First-principles data

[r²SCAN] ordered ZnTe₀.₈Se₀.₂ [P2₁]: formation energy = -0.61 eV atom⁻¹
[rev-vdW-DF2] AuC12F23 [P1], no spin: formation energy = -1.09 eV atom⁻¹
[r²SCAN] Pd₂RuCo₃ [R3m]: formation energy = 0.10 eV atom⁻¹
[r²SCAN] CaCdBe(SO4)F4 [Amm2]: formation energy = -2.70 eV atom⁻¹
[r²SCAN+U+rVV10] Cr₃CoCl₁₂ [P2]: formation energy = -1.25 eV atom⁻¹
[r²SCAN+rVV10] CaO₃ [Aea2]: formation energy = -1.60 eV atom⁻¹
[HSEsol] Hf₂N₂Te [P4₂/mmc]: formation energy = -1.60 eV atom⁻¹
[r²SCAN] Mg₄Ca₅N₆ [C2/m]: formation energy = -0.91 eV atom⁻¹
[r²SCAN+rVV10] Tl2Nb4O11 [C2/c]: formation energy = -2.59 eV atom⁻¹
[r²SCAN] Sn₃GaCuMgAs₆ [P2₁]: formation energy = -0.16 eV atom⁻¹
[r²SCAN+U] NaLa₇Ni₈O₃₂ [P-1]: formation energy = -1.72 eV atom⁻¹
[r²SCANh] Ca₂SnSbS₆O₂₄ [R3], NSP calculation: formation energy = -1.75 eV atom⁻¹
[r²SCAN] Al₄GaMg₇Cu₄Se₁₆ [P-4]: formation energy = -1.01 eV atom⁻¹
[HSE] ordered Sn₀.₂₅Ge₀.₅Si₀.₂₅ [R3]: formation energy = 0.26 eV atom⁻¹
[r²SCAN] Sc₅AsS₆ [P1]: formation energy = -2.06 eV atom⁻¹
[r²SCAN] ScPt5Bi2 [I4/mmm]: formation energy = -0.70 eV atom⁻¹